Simulation summary

[RPBE ΔSCF on r2SCAN+rVV10 geometries] bare TiN (100) substrate, Cl atom (bonded to Si, and to Ti of the surface) of intact adsorbed SiMe3Cl, surface concentration Γ = 0.86 nm⁻² (remark: its lab check passed, but had no case like this; at best metastable, as a reacted form is lower; the hole is probably overscreened in this small cell): binding energy Eb of the chlorine 2p3/2 level with respect to the Fermi energy after calibration to one experimental line = 201.26 eV
[PBEsol ΔSCF on r2SCAN+rVV10 geometries] amorphous HfO2 with 6.7 OH per nm², Cl atom (bonded to Si, and to Hf of the surface) of intact adsorbed SiMe3Cl, coverage 0.84 per nm² (remark: its lab check passed, but had no case like this; one small patch, and a learned potential made the glass): EB(Cl 2p3/2) (adsorbate-free surface E_vac = 0, calibrated to one experimental line) = 204.56 eV
[r2SCAN ΔSCF on r2SCAN+rVV10 geometries] adsorbate-free Ru (0001) facet, Cl atom (bonded to Zr, and to 2 Ru of the surface; one of 2 alike) of intact adsorbed ZrCl4, surface concentration Γ = 0.99 nm⁻² (remark: its lab check passed, but had no case like this): binding energy Eb of the chlorine 2p3/2 level with respect to the Fermi energy after calibration to one experimental line = 199.03 eV
[HSE06 ΔSCF on r2SCAN+rVV10 geometries] bare non-crystalline InGaZnO4, Cl atom (in Cl3Si; bonded to Si; one of 2 alike) of reacted SiCl4 (split into Cl3Si (on O and Zn) and Cl (on Ga)), surface concentration Γ = 0.86 nm⁻² (remark: its lab check passed, but had no case like this; one small patch, and a learned potential made the glass; other products may be lower): EB(Cl 2p3/2) (adsorbate-free surface E_vac = 0, calibrated to one experimental line) = 205.92 eV
[HSE06 ΔSCF on r2SCAN+rVV10 geometries] Si(100)-(2×1) with two Cl atoms per dimer, one at each end, Cl atom (in CH3AlCl; bonded to Al) of reacted AlMe2Cl (split into CH3AlCl2 (with Cl from the slab, with no bond to the surface) and CH3 (on Si)), surface concentration Γ = 0.85 nm⁻² (remark: its lab check passed, but had no case like this; other products may be lower): EB(Cl 2p3/2) (adsorbate-free surface E_vac = 0, calibrated to one experimental line) = 204.72 eV
[RPBE ΔSCF on r2SCAN+rVV10 geometries] adsorbate-free Cu (111) facet, Cl atom (bonded to 3 Cu of the surface) of reacted Si(nPr)Cl3 (split into C3H7Cl2Si (on Cu) and Cl (on Cu)), surface concentration Γ = 1.14 nm⁻² (remark: its lab check passed, but had no case like this; other products may be lower): binding energy Eb of the chlorine 2p3/2 level with respect to the Fermi energy after calibration to one experimental line = 198.36 eV
[RPBE ΔSCF on r2SCAN+rVV10 geometries] clean (010) face of orthorhombic NiSi (Pnma, shortest axis b), Cl atom (bonded to Si) of intact adsorbed SiHCl3, surface concentration Γ = 0.89 nm⁻² (remark: its lab check passed, but had no case like this; the thin slab distorts; the surface is metastable, as it has a lower form; at best metastable, as a reacted form is lower): binding energy Eb of the chlorine 2p3/2 level with respect to the Fermi energy after calibration to one experimental line = 199.20 eV
[HSE06 ΔSCF on r2SCAN+rVV10 geometries] hydroxylated (0001) surface of α-Al2O3 with a bridging OH density of 15.3 nm⁻², Cl atom (bonded to Si; accepting an H bond from O; one of 2 alike) of intact adsorbed SiCl2, surface concentration Γ = 0.73 nm⁻² (remark: its lab check passed, but had no case like this): EB(Cl 2p3/2) (adsorbate-free surface E_vac = 0, calibrated to one experimental line) = 203.13 eV